Calculated properties

* Rb2USnSe4 in P2/m: r2SCAN+rVV10 shifted to the HSE06 gap static index of refraction (electronic only) 2.52, ε_inf 6.37, refractive index at a wavelength of 589 nm 2.96, birefringence Δn at long wavelengths 0.351, Δn(589 nm) 0.717, lowest photon energy with direct absorption coefficient α_dir ≥ 1 μm⁻¹ 2.01 eV
* MgNiCrO(PO4)2 in Pnma: r2SCAN+U shifted to the HSE06 gap static index of refraction (electronic only) 1.84, ε_inf 3.40, refractive index at a wavelength of 589 nm 1.92, birefringence Δn at long wavelengths 0.165, Δn(589 nm) 0.263, lowest photon energy with direct absorption coefficient α_dir ≥ 1 μm⁻¹ 2.71 eV
* Ba3Ir(CN)3 in P63/m: r2SCAN shifted to the HSE06 gap static index of refraction (electronic only) 2.50, ε_inf 6.24, refractive index at a wavelength of 589 nm 3.06, birefringence Δn at long wavelengths 0.440, Δn(589 nm) 0.708, lowest photon energy with direct absorption coefficient α_dir ≥ 1 μm⁻¹ 2.13 eV
* Sr2SBr2 in P-3m1: r2SCAN+rVV10 shifted to the HSE06 gap static index of refraction (electronic only) 1.86, ε_inf 3.45, refractive index at a wavelength of 589 nm 1.90, birefringence Δn at long wavelengths 0.021, Δn(589 nm) 0.024, reciprocal dispersive power 27
* AgHfSi2O7 in C2: r2SCAN shifted to the HSE06 gap static index of refraction (electronic only) 2.01, ε_inf 4.05, refractive index at a wavelength of 589 nm 2.62, birefringence Δn at long wavelengths 0.301, Δn(589 nm) 0.781, lowest photon energy with direct absorption coefficient α_dir ≥ 1 μm⁻¹ 2.18 eV
* Fr2RbTaTe4 in I-42m: r2SCAN+rVV10 shifted to the HSE06 gap static index of refraction (electronic only) 2.27, ε_inf 5.13, refractive index at a wavelength of 589 nm 2.67, birefringence Δn at long wavelengths 0.019, Δn(589 nm) 0.117, lowest photon energy with direct absorption coefficient α_dir ≥ 1 μm⁻¹ 2.15 eV
* RbLiUS3 in Cmcm: r2SCAN+rVV10 shifted to the HSE06 gap static index of refraction (electronic only) 2.12, ε_inf 4.50, refractive index at a wavelength of 589 nm 2.22, birefringence Δn at long wavelengths 0.197, Δn(589 nm) 0.252, lowest photon energy with direct absorption coefficient α_dir ≥ 1 μm⁻¹ 2.84 eV
* Ba2HfSe2S2 in I4/mmm: r2SCAN+rVV10 shifted to the HSE06 gap static index of refraction (electronic only) 2.57, ε_inf 6.60, refractive index at a wavelength of 589 nm 2.88, birefringence Δn at long wavelengths 0.004, Δn(589 nm) 0.020, lowest photon energy with direct absorption coefficient α_dir ≥ 1 μm⁻¹ 2.33 eV
* TlRe3S4Cl2 in P-1: r2SCAN+rVV10 shifted to the HSE06 gap static index of refraction (electronic only) 2.84, ε_inf 8.07, refractive index at a wavelength of 589 nm 3.12, birefringence Δn at long wavelengths 0.138, Δn(589 nm) 0.206, lowest photon energy with direct absorption coefficient α_dir ≥ 1 μm⁻¹ 2.75 eV
* Ag3CuS2 in I41/a: r2SCAN shifted to the HSE06 gap static index of refraction (electronic only) 2.84, ε_inf 8.06, refractive index at a wavelength of 589 nm 3.32, birefringence Δn at long wavelengths 0.057, Δn(589 nm) 0.214, lowest photon energy with direct absorption coefficient α_dir ≥ 1 μm⁻¹ 2.13 eV
* C10H11CrNO2 in P21/m: r2SCAN+rVV10 shifted to the HSE06 gap static index of refraction (electronic only) 1.84, ε_inf 3.40, refractive index at a wavelength of 589 nm 1.90, birefringence Δn at long wavelengths 0.122, Δn(589 nm) 0.149, reciprocal dispersive power 21
* UOI in C2/m: r2SCAN+rVV10 shifted to the HSE06 gap static index of refraction (electronic only) 2.35, ε_inf 5.51, refractive index at a wavelength of 589 nm 2.89, birefringence Δn at long wavelengths 0.132, Δn(589 nm) 0.606, lowest photon energy with direct absorption coefficient α_dir ≥ 1 μm⁻¹ 2.03 eV